First-principles data

According to Boltzmann equation in r2SCAN+D4, with Al's mass set to 69.7, rhombohedral AlSe in R3m, #160 (temperature: 300, mass of: Al, mass: 69.7) has a relative coherence contribution to the lattice thermal conductivity at room temperature (BTE, r2SCAN, one element's mass changed) of 0.15 %, a 4-phonon to total scattering rate ratio τ_4ph⁻¹/τ_tot⁻¹ for heat-carrying modes with one element's mass rescaled (phonon BTE, r2SCAN, 300 K) of 10.0 %, a phonon mean free path at 50% cumulative lattice thermal conductivity at room temperature (BTE, r2SCAN, one element's mass changed) of 109.6 nm, a lattice thermal conductivity along the a axis at room temperature from the Boltzmann transport equation in r2SCAN with the atomic mass of one element changed of 27.53 W/m-K, a r2SCAN lattice thermal conductivity κ_lat in the b direction at room temperature from the Boltzmann transport equation with one element's mass altered of 27.53 W/m-K and a lattice thermal conductivity along the c axis at room temperature (BTE, r2SCAN, one element's mass modified) of 1.55 W/m-K. According to HSE06, orthorhombic HgMg2Se3 in Cmc2_1, #36 has a calculated band-gap energy of 2.30 eV. At the r²SCAN level, cubic AlRuCo2 in Fm-3m, #225 shows a bulk modulus B0 of 207 GPa. According to r²SCAN, orthorhombic Pt3Hf (001) in Pmmn, #59 has a surface energy σ of 1.79 J m-2.